Computed values

We ran PET-OMAD-S (machine-learned potential) on InGa4P5 in I-4 and found that its mean atomic volume is 21 Å³/atom.